First-principles data

Cs3PaSe8 in I-42m was studied in r2SCAN+rVV10, where its electric field gradient Vzz at Pa equals -20.6 ×10²¹ V/m² and its asymmetry parameter of the electric field gradient at Pa equals 0.00.

NaMgAlCl₆ in P3̄1c was studied in r2SCAN, where its electric field gradient Vzz at Na equals -0.22 ×10²¹ V/m², its asymmetry parameter of the electric field gradient at Na equals 0.00, its abs(CQ) for Na equals 0.558 MHz, its maximum sodium nuclear quadrupole resonance (NQR) frequency equals 0.279 MHz, its electric field gradient Vzz at Mg equals 0.26 ×10²¹ V/m² and its asymmetry parameter of the electric field gradient at Mg equals 0.00.